Simulation summary

Q: What does GGA-PBE give for S substituting for As in wurtzite BAs [P63mc] (under -2% of biaxial strain in the (0001) plane, 1 in 18)?
A: The lattice constant a is 3.321 Å, the lattice constant c is 5.583 Å, the mean distance from the doped site to its 4 nearest neighbours is 1.998 Å and the change in volume per atom is -0.716 %.

Q: What does GGA-PBEsol give for ordered Hf0.5Zr0.5RuSb [#160]?
A: The lattice constant a is 4.425 Å, the lattice constant c is 21.69 Å, the density is 9.687 g/cm³, the mean distance to the nearest neighbour is 2.703 Å and the shortest distance between two atoms is 2.696 Å.

Q: What does PBE+D3(BJ) give for TiPd4Te6Se4 [#156]?
A: The lattice constant a is 3.871 Å and the lattice constant c is 25.96 Å.

Q: What does LDA give for O_{N} (next to 3 Ti and 3 Zr) in ordered Zr0.5Ti0.5N [#166] (substituted fraction x = 1/16)?
A: The lattice constant a is 3.085 Å, the lattice constant c is 30.23 Å, the mean distance from the doped site to its 6 nearest neighbours is 2.250 Å and the change in volume per atom is 0.098 %.